Within scalar-relativistic LDA, the He–Te pair (neutral atoms, isolated) (state: lowest found, energy reference: free atoms) (remark: not checked against measurements) is found to have an interaction energy (0.8 Å apart) of 56.19 eV, an interaction energy (0.9 Å apart) of 34.58 eV, an interaction energy (1 Å apart) of 21.28 eV, an interaction energy (1.1 Å apart) of 13.12 eV, an interaction energy (1.2 Å apart) of 8.142 eV and an interaction energy (1.3 Å apart) of 5.114 eV.